DFT results

formula, symmetry, case, functional, remark, "equilibrium activation energy for diffusion by the Mo vacancy mechanism, relative to its most stable site (Mo-rich limit) [eV]", "equilibrium activation energy Q for diffusion via Mo vacancies in the N-rich limit, measured from its lowest-energy site [eV]"
orthorhombic molybdenum mononitride, #62, "solute Nb atoms, rich limits from the elemental reference phases or the onset of spontaneous vacancy formation, neglecting secondary compound phases", PBEsol on r²SCAN geometries, "the same calculation in r2SCAN missed its lab check; the perfect host can distort, which makes this less sure; this route is in doubt", 4.18, 3.11